DFT results

GGA-PBE predicts that ditungsten carbide (W$_2$C) (P-31m) (-1.5% (0001) biaxial strain) has a near-Fermi-level density of states (DOS, window half-width ≈ 0.2 eV) of 0.580 states/eV per atom, an E$_{strain}$ of 9.125 meV per atom and a mean in-plane normal stress in the tension-positive convention of -7.480 GPa.

PET-OMat-S (machine-learned potential) predicts that a two-dimensional crystal of ordered WSe$_{0.5}$Te$_{1.5}$ (remark: without LO-TO splitting) has a highest-frequency Γ mode without LO–TO splitting of 260 cm^-1.